Cs2BiF6 in P-3m1, no. 164 | vdW-DF3-opt1 (remark: doubtful: it includes the strain energy of another functional's geometry) | formation energy per atom: -2.58 eV per atom
W2Mo2S2Te5Se in Cm, no. 8 | PET-MAD-S 1.6 (machine-learned potential) (remark: doubtful: it includes the strain energy of another functional's geometry) | formation energy per atom: -0.42 eV per atom